At the r²SCAN level, a Zn atom (bonded to 4 O; 3.96 Å from the defect) at interstitial H (charge +1; as a hydroxyl; nearest metals Zn at 2.3 Å, Ga at 2.6 Å, Ga at 2.7 Å, In at 2.9 Å and Zn at 2.9 Å) in amorphous oxide with a metal composition of In:Ga:Zn = 1:1:4 (remark: such values missed their lab check; a learned potential made the glass) shows a QCC C_Q for Zn-67 of -30.7 MHz and an EFG asymmetry parameter η of 0.28.

According to r²SCAN, a Zn atom (bonded to 4 O; 3.94 Å from the defect) at an O vacancy (charge +2; the missing O was bonded to 1 Ga and 3 Zn; nearest metals Zn at 2.1 Å, Ga at 2.3 Å, Zn at 2.5 Å, Zn at 2.7 Å and Zn at 2.9 Å) in amorphous Ga-Zn mixed oxide with a molar Ga-to-Zn ratio of 1:2 (remark: such values missed their lab check; a learned potential made the glass; includes a lasting rearrangement of the glass) has a QCC C_Q for Zn-67 of 27.1 MHz and an EFG asymmetry parameter η of 0.10.

According to HSE06 on r2SCAN geometries, a Zn atom (bonded to 4 O; 2.57 Å from the defect) (the higher in coupling of 2 such) at interstitial H (charge +1; as a hydroxyl; nearest metals Zn at 2.3 Å, Zn at 2.3 Å, Zn at 2.5 Å, Zn at 2.6 Å and Zn at 2.6 Å) in amorphous Ga-Zn oxide (Ga:Zn = 1:5) (remark: such values missed their lab check; a learned potential made the glass) has a QCC C_Q for Zn-67 of 31.9 MHz.

At the LAK on r2SCAN geometries level, a Zn atom (bonded to 4 O; 3.40 Å from the defect) at interstitial H (charge -1; as a hydroxyl; nearest metals Zn at 2.4 Å, Zn at 2.4 Å, Zn at 2.7 Å, Zn at 2.7 Å and Zn at 3.0 Å) in amorphous In-Zn mixed oxide with a molar In-to-Zn ratio of 1:5 (remark: such values missed their lab check; a learned potential made the glass; it may ionize in a larger cell; metals trap two of the electrons, and in HSE06 such forms are almost never as stable as charge +1; includes a lasting rearrangement of the glass) shows a QCC C_Q for Zn-67 of -12.6 MHz.